DFT results

Within r2SCAN+rVV10, KAg<sub>2</sub>Br<sub>4</sub> [C2/c, no. 15] is found to have a formation energy of -0.78 eV per atom.
Within r2SCAN, Zr<sub>6</sub>Co<sub>23</sub> [Fm-3m, no. 225] is found to have a plasma frequency of 2.12 eV, a rms Fermi velocity of 1.83 ×10⁵ m/s, a resistivity times mean free path of 23.6 ×10⁻¹⁶ Ω m² and a spin polarisation of current of 56 %.
C7H9AuN4S2 [P-1, no. 2] was studied in r2SCAN+rVV10, where its distance to the next valence band equals 0.77 eV.
Tl<sub>2</sub>Zn<sub>3</sub>TcF<sub>12</sub> [R-3m, no. 166] was studied in HSE06, where its calculated band gap equals 4.39 eV.
YMgPdCu [F-43m, no. 216] was studied in r2SCAN, where its nearest neighbours (Mg–Pd) equals 2.89 Å, its nearest neighbours (Y–Cu) equals 2.89 Å and its nearest neighbours (Y–Pd) equals 2.89 Å.
SrRuAl4 [Pmma] was studied in r2SCAN, where its resistivity times mean free path along worst axis equals 52.1 ×10⁻¹⁶ Ω m².
KNa<sub>3</sub>Np<sub>2</sub>S<sub>6</sub> [C2/m, no. 12] was studied in r2SCAN, where its formation energy equals -1.69 eV per atom.
Within r2SCAN shifted to the HSE06 gap, LuCu2ScO2Se2 [P4mm] is found to have a calculated onset above band gap of 0.06 eV, an onset of direct absorption at 10 per μm of 2.90 eV, a direct absorption at 589 nm of 0.00 per μm and an efficiency of an ideal solar cell 0.5 μm thick by direct absorption of 14.8 %.
Cs<sub>3</sub>Au<sub>3</sub>As<sub>2</sub> [R-3m, no. 166] was studied in r2SCAN+rVV10, where its distance to the next valence band equals 0.11 eV.
Within r2SCAN, Pd3Ag [Pm-3m] is found to have a formation energy of -0.03 eV per atom.
Within r2SCAN, AuInZrS<sub>3</sub> [Cmcm, no. 63] is found to have an elastic constant (C44) of 23.1 GPa, an elastic constant (C55) of 25.7 GPa and an elastic constant (C66) of 30.6 GPa.
Within r2SCAN, TaNb<sub>2</sub>In [P4/mmm, no. 123] is found to have an electrons per atom (filled shells, In 5p) of 2.4 and a band centre from the Fermi level (filled shells, In 5p) of -2.70 eV.